DFT results

With r²SCAN, we obtain for YAuSi (P-6m2) an interband ε$_{2}$ at 3 eV of 6.9 and an interband ε$_{2}$ at 5 eV of 10.

With r²SCAN, we obtain for monoclinic Nb$_{2}$Si$_{2}$O$_{8}$(SO$_{4}$) (#9) an occupation n_4d per Nb atom of 2.5, a DOS-weighted average of E − E$_{VBM}$ over occupied Nb 4d states of -4.11 eV, an occupation n_3p per Si atom of 0.8, a DOS-weighted average of E − E$_{VBM}$ over occupied Si 3p states of -4.07 eV, an occupation n_3p per S atom of 1.2 and a DOS-weighted average of E − E$_{VBM}$ over occupied S 3p states of -6.99 eV.

Calculations on monoclinic In$_{4}$Sn (#12) with r²SCAN yield a real dielectric function ε$_{1}$(633 nm) of -42 and an ε″(633 nm) of 19.

With r²SCAN, we obtain for tetragonal Ti$_{2}$AlSi$_{2}$ (#127) an unscreened Drude plasma energy of 3.06 eV, a lowest principal unscreened plasma frequency of 3.01 eV, a lowest plasmon frequency of 18.31 eV, a solar-weighted absorptance of an optically thick sample of 48 %, a visible light transmission (VLT) through a 10 nm film of 18 % and a width of the hyperbolic region of 0.00 eV.